ωB97X-D3(BJ) predicts that gaseous SnF3I⁻ (doublet, anion of: trifluoroiodotin) has a minimum Sn–F distance between central atom and ligand of 1.956 angstrom, a longest centre–ligand distance r_max(Sn–F) of 1.989 angstrom, a tin–iodine distance of 2.912 angstrom, a smallest F–Sn–F valence angle of 97 degrees, a maximum F-Sn-F angle of 98 degrees and a smallest F–Sn–I bond angle of 100 degrees.
ωB97X-D3(BJ) predicts that gaseous SnF4⁺ (doublet, cation of: tin tetrafluoride) has a minimum Sn–F distance between central atom and ligand of 1.837 angstrom, a longest centre–ligand distance r_max(Sn–F) of 1.974 angstrom, a smallest F–Sn–F valence angle of 61 degrees and a maximum F-Sn-F angle of 125 degrees.
ωB97X-D3(BJ) predicts that gaseous SnF4(py)⁺ (doublet, in loosely held pieces, cation of: tetrafluoro(pyridine)tin) has a shortest Sn–F distance of 1.865 angstrom and a tin–nitrogen distance of 3.758 angstrom.
ωB97X-D3(BJ) gives gaseous SnF4(PMe3)⁺ (doublet, cation of: tetrafluoro(trimethylphosphine)tin) a minimum Sn–F distance between central atom and ligand of 1.860 angstrom, a longest centre–ligand distance r_max(Sn–F) of 1.889 angstrom, a tin–phosphorus distance of 3.316 angstrom, a smallest F–Sn–F valence angle of 104 degrees, a maximum F-Sn-F angle of 114 degrees and a smallest F–Sn–P bond angle of 66 degrees.
ωB97X-D3(BJ) predicts that gaseous SnF4(py)⁻ (doublet, anion of: tetrafluoro(pyridine)tin) has a minimum Sn–F distance between central atom and ligand of 1.958 angstrom, a longest centre–ligand distance r_max(Sn–F) of 2.046 angstrom, a tin–nitrogen distance of 2.560 angstrom, a smallest F–Sn–F valence angle of 91 degrees, a maximum F-Sn-F angle of 158 degrees and a smallest F–Sn–N bond angle of 78 degrees.
PBE0-D3(BJ) predicts that gaseous SnF4(PMe3) has a shortest center-to-ligand Sn-F distance of 1.897 angstrom, a longest tin-fluorine distance from centre to ligand of 1.933 angstrom, a Sn-P bond length (central atom to ligand) of 2.578 angstrom, a q_IAO of the central Sn of 1.96 e and a Q_Bader of the central Sn of 2.56 e.